r²SCAN predicts that cubic cadmium oxide (F-43m) (remark: doubtful: the gap is so narrow that the bands may be crossed or inverted) has a computed band-gap energy of 0.04 eV. Experimentally, CdO (phase not stated) has an optical gap of 2.1 eV (table mostly from optical gaps). DD-RSH-CAM gives rhombohedral Ca<sub>2</sub>AuO<sub>2</sub>Br (R-3m) (-1.5% biaxial strain in the (0001) plane) a computed band-gap energy of 4.96 eV. LDA+U predicts that spinel MgTi<sub>2</sub>O<sub>4</sub> (+3% biaxial strain in the (110) plane) has a computed band-gap energy of 0.00 eV. HSE06 predicts that orthorhombic Ca<sub>2</sub>MgPAs (Cmc2<sub>1</sub>) (+0.8% biaxial strain in the (010) plane) has a computed band-gap energy of 2.02 eV.